First-principles data

Formula	System	Functional	Remark	Result
HCHO* → HCO* + H* on Ru(0001) at a MeCp precoverage of 1.9 nm⁻²	supercell area of 1.59 nm²	harmonic transition-state theory on RPBE//rev-vdW-DF2	an adsorbed state may be short-lived	log10 of the backward rate constant in s⁻¹ (300 °C, per site at unit coverages) 7.9
surface reaction TiCl* → Ti* + Cl* on the Si/Ti-terminated Ti5Si3(0001) surface	-	harmonic transition-state theory on optB88-vdW//rev-vdW-DF2	the same calculation in rev-vdW-DF2 missed its lab check on barriers; the program warned about an electronic state	log10 of the backward rate constant in s⁻¹ (300 °C, per site at unit coverages) 6.0
the reaction SiFI* → SiI* + F* on Si/Ti-terminated C54-TiSi2(131) (axes a < b < c)	-	harmonic transition-state theory on RPBE//rev-vdW-DF2	-	log10 of the backward rate constant in s⁻¹ (300 °C, per site at unit coverages) 5.3
dissociation of adsorbed N2H4 into 2 adsorbed NH2 on Mo(321) with 2.7 preadsorbed CH2CHCH2 per nm²	supercell area of 1.11 nm²	harmonic transition-state theory on r2SCAN+rVV10//rev-vdW-DF2	the same calculation in rev-vdW-DF2 missed its lab check on clean surfaces' barriers	log10 of the backward rate constant in s⁻¹ (300 °C, per site at unit coverages) -19.0
reaction Si2H6* → 2 SiH3* on Si-terminated tetragonal MoSi2(112) precovered with 3.6 (Cp) per nm²	supercell area of 1.65 nm²	harmonic transition-state theory on rev-vdW-DF2	this method missed its lab check on clean surfaces' barriers; the layer rearranges into a higher form than its reference, and a lower one may exist; the barrier may be too high, as the path starts above the reactants' lowest state; the search may have missed a lower arrangement of the layer	log10 of the backward rate constant in s⁻¹ (300 °C, per site at unit coverages) -2.2
dissociation of adsorbed SiH3Cl into adsorbed SiH3 and Cl on PF3-precovered Ni/Si-terminated NiSi(111) (2.6 PF3/nm²)	supercell area of 1.16 nm²	harmonic transition-state theory on r2SCAN+rVV10//rev-vdW-DF2	the same calculation in rev-vdW-DF2 missed its lab check on clean surfaces' barriers	log10 of the backward rate constant in s⁻¹ (300 °C, per site at unit coverages) -6.9
the reaction Al(acac)Cl2* → AlCl2* + acac* on Al-terminated NiAl(100)	acac: acetylacetonate	harmonic transition-state theory on optB88-vdW//rev-vdW-DF2	the same calculation in rev-vdW-DF2 missed its lab check on barriers; DFT didn't follow the whole path	log10 of the backward rate constant in s⁻¹ (300 °C, per site at unit coverages) 9.1; log10 of the reaction probability per collision from the gas (300 °C) 0.0
H loss from adsorbed Si3H8 to give SiH3SiH2SiH2* and H* on the Co/Si termination of CoSi(100) after preadsorption of 8.5 Cl atoms nm⁻²	supercell area of 1.17 nm²	harmonic transition-state theory on rev-vdW-DF2	this method missed its lab check on clean surfaces' barriers; the surface itself rearranges; the layer rearranges into a higher form than its reference, and a lower one may exist	log10 of the backward rate constant in s⁻¹ (300 °C, per site at unit coverages) 10.9; log10 of the reaction probability per collision from the gas (300 °C, if the layer doesn't block it) -9.8
reaction NiCp(NO)* + H* → Ni(NO)* + CpH* on Ni(111)	-	harmonic transition-state theory on RPBE//rev-vdW-DF2	a ligand is bound by another atom than usual; the path's real top is probably higher; only an estimate, as no saddle converged	log10 of the backward rate constant in s⁻¹ (300 °C, per site at unit coverages) 6.5
reaction H2O* + O* → 2 OH* on Al/Co-terminated CoAl(110) precovered with 6.6 AlCl per nm²	supercell area of 0.91 nm²	harmonic transition-state theory on RPBE//rev-vdW-DF2	-	log10 of the backward rate constant in s⁻¹ (300 °C, per site at unit coverages) 9.4
HCHO* → CH2* + O* on Ir(111) at a MeCp precoverage of 1.9 nm⁻²	supercell area of 1.61 nm²	harmonic transition-state theory on r2SCAN+rVV10//rev-vdW-DF2	the same calculation in rev-vdW-DF2 missed its lab check on clean surfaces' barriers; an adsorbed state may be short-lived	log10 of the backward rate constant in s⁻¹ (300 °C, per site at unit coverages) 1.8
the reaction acac* + N2H4* → Hacac* + NH2NH* on Pt(111)	Hacac: acetylacetone (enol), acac: acetylacetonate	harmonic transition-state theory on optB88-vdW//rev-vdW-DF2	the same calculation in rev-vdW-DF2 missed its lab check on barriers	log10 of the backward rate constant in s⁻¹ (300 °C, per site at unit coverages) 11.3
Co–CH3C(O)CC(CH3)O bond cleavage, Co(CH3C(O)CC(CH3)O)* → Co* + CH3C(O)CC(CH3)O*, on Co/Si-terminated CoSi2 (110)	-	harmonic transition-state theory on r2SCAN+rVV10//rev-vdW-DF2	the same calculation in rev-vdW-DF2 missed its lab check on barriers; the surface itself rearranges; the barrier may be too low, as DFT didn't follow the whole path	log10 of the backward rate constant in s⁻¹ (300 °C, per site at unit coverages) 5.4
SiHF3(ads) → SiF3(ads) + H(ads) on the Rh(100) surface	-	harmonic transition-state theory on RPBE//rev-vdW-DF2	it probably has a faster way to split; no saddle was found on the path	log10 of the backward rate constant in s⁻¹ (300 °C, per site at unit coverages) 3.9; log10 of the reaction probability per collision from the gas (300 °C) -3.5
the reaction H2* + Cl* → HCl* + H* on Al/Rh-terminated RhAl(110) precovered with 6.9 Cl per nm²	1.01 nm² cell	harmonic transition-state theory on rev-vdW-DF2	this method missed its lab check on clean surfaces' barriers; an adsorbed state may be short-lived	log10 of the backward rate constant in s⁻¹ (300 °C, per site at unit coverages) 9.6
the reaction chd* → cyclo[CH2CHCHCHCHCH]* + H* on Cu(111)	chd: 1,3-cyclohexadiene	harmonic transition-state theory on RPBE//rev-vdW-DF2	-	log10 of the backward rate constant in s⁻¹ (300 °C, per site at unit coverages) 7.6; log10 of the reaction probability per collision from the gas (300 °C) -17.1